First-principles data

compound  symmetry  case  method  result
HfZr₂SiC₄  P3m1, trigonal  +1.5% (11-20) biaxial strain, out-of-plane dimension fixed  PBEsol  min. optical phonon freq. at Γ (imag. as negative) 46.84 1/cm
Ti2Sn  P63/mmc  -  LDA  min. optical phonon freq. at Γ (imag. as negative) 71.63 1/cm
In₆NP₄As  P3m1, trigonal  -  PBEsol  min. optical phonon freq. at Γ (imag. as negative) 30.50 1/cm
BaAg2SiTe4  I222  -  PBEsol  min. optical phonon freq. at Γ (imag. as negative) 12.99 1/cm
Mg5Se2Te3  I-4m2  -  MACE-MPA-0 (machine-learned potential)  min. optical phonon freq. at Γ (imag. as negative) 40.22 1/cm
Ca₄Pt₂FeNiN₂  I4/mmm, tetragonal  +1.6% (001) biaxial strain  r2SCAN  min. optical phonon freq. at Γ (imag. as negative) 29.52 1/cm
CrMnAl  I4mm, tetragonal  -  r2SCAN  min. optical phonon freq. at Γ (imag. as negative) 277.2 1/cm
ordered Hf₀.₅Zr₀.₅SSe  Cm, monoclinic  uniaxial [010] strain of +3%  r2SCAN+D3(BJ)  min. optical phonon freq. at Γ (imag. as negative) 62.48 1/cm
rhombohedral indium monoselenide  -  at 1.5 GPa  rev-vdW-DF2  min. optical phonon freq. at Γ (imag. as negative) 39.05 1/cm
Ga₇P₃As₃Sb  R3m, rhombohedral  -  r2SCAN  min. optical phonon freq. at Γ (imag. as negative) 35.92 1/cm; mean phonon thermal conductivity κ_ph at a temperature of 300 K 23.15 W/mK; κ_lat ⊥ c at room temperature 27.12 W/mK; c-axis κ_lat at room temperature 15.20 W/mK; lattice thermal conductivity (κ_xx + κ_yy + κ_zz)/3 at room temperature with one isotope per element 23.75 W/mK
ordered LaSn₀.₂₅Ge₀.₇₅  Cm, monoclinic  -3% (010) biaxial strain, out-of-plane dimension fixed  PET-OMat-S (machine-learned potential)  min. optical phonon freq. at Γ (imag. as negative) 53.43 1/cm
CaMnCr₄Se₈  F-43m, cubic  uniaxial [111] strain of -1%  r2SCAN  min. optical phonon freq. at Γ (imag. as negative) 81.61 1/cm